Computed values

* Mo1 W5 in #65, (010) surface, 4.5 Å film: PET-MAD-S 1.6 (machine-learned potential) surface energy 3.36 J m⁻²
* In1 N1, (11-20) surface, 5.4 Å film: PBEsol (remark: doubtful: it includes the strain energy of another functional's geometry) surface energy 1.45 J m⁻²
* stishovite (SiO2) in #136, (110) surface, 15.0 Å film: r²SCAN surface energy 1.43 J m⁻² [experimental value: SiO2 (amorphous): mean surface energy = 0.259 J/m² (296 K, surface in air, HF solution calorimetry)]
* C1 Nb2 in #164, (10-10) surface, 10.9 Å film: PBE surface energy 3.05 J m⁻²
* β-Si3N4 in #176, (0001) surface, 5.9 Å film: PBE surface energy 2.61 J m⁻² [experimental value: Si3N4 (phase not stated): mean surface energy = 1.8 J/m² (clean powder)]
* Rh2 Ru5 in #12, (100) surface, 4.4 Å film: r²SCAN+SOC (remark: doubtful: it includes the strain energy of another functional's geometry) surface energy 2.81 J m⁻²
* Mo1 Ru1 in #221, (110) surface, 11.0 Å film: PBE (remark: doubtful: the cells may differ in a second way, such as a distortion that only some of them made, so their differences needn't come from the stated change) surface energy 1.49 J m⁻²
* HfTa3 in Cmmm, (010) surface, 11.8 Å film: PET-MAD-S 1.6 (machine-learned potential) surface energy 2.16 J m⁻²